Simulation summary

α-cristobalite SiO2(101) surface with 4.9 single silanol groups per nm², O atom (in C7H12HfNO2; bonded to O and Hf) of the adsorbed product of the step O-Hf(C5H5)(NMe2)2* + H2O2 → O-Hf(C5H5)(NMe2)(OOH)* + HNMe2 (earlier: HfCp(NMe2)3 binds at O-H and loses NMe2 as HNMe2), adsorbate coverage of 0.61 per nm² by r²SCAN on r²SCAN+rVV10 geometries (remark: the product may have lower forms) -> ground-state partial charge on O from Bader analysis -0.57 e